formula; space group; method; mean long-wavelength refractive index
YTlSe2; P63/mmc; PBEsol; 2.938